## α-cristobalite SiO2(101) with 4.9 single silanols per nm², reaction O-Zr(NEtMe)3* + H2 → O-ZrH(NEtMe)2* + HNEtMe (co-reactant's ligand exchange; following O-H* + Zr(NEtMe)4 → O-Zr(NEtMe)3* + HNEtMe; the grafted Zr is bonded to one O and one OH of the surface), 1.63 nm² cell
r2SCAN+rVV10 results
length of the newly formed Zr–H bond in the product: 1.96 Å